Computed values

* Zn2HfSnO6 in R3, at 4 GPa: rev-vdW-DF2 average electron effective mass 0.30 m_e